Simulation summary

Crystal & System & Method & Remark & Ionization potential (IP) [eV] \\
\hline
SnSSe & atomically thin sheet, both in-plane lattice constants changed by +1.6% & GGA-PBE & doubtful & 6.76 \\